Calculated properties

Q: What does LAK with a full core hole on r2SCAN geometries give for an O atom (neighbours Zn at 1.82 Å (which has 3 O), Ga at 1.88 Å (4 O), Zn at 1.90 Å (4 O); 2.99 Å from the defect) at an O vacancy (charge 0; the missing O was bonded to 2 Ga and 1 Zn; nearest metals Ga at 1.6 Å, Ga at 1.7 Å, Zn at 2.6 Å, Ga at 3.3 Å and Zn at 3.5 Å) in low-density amorphous structure of InGaZnO₄ at 5.24 grams per cubic centimetre (remark: such values missed their lab check; a learned potential made the glass)?
A: The shift of the onset of the O K-edge absorption (relative to the same atom without the defect) is -0.74 eV and the shift of the centroid of the O K-edge absorption (relative to the same atom without the defect) is 0.14 eV.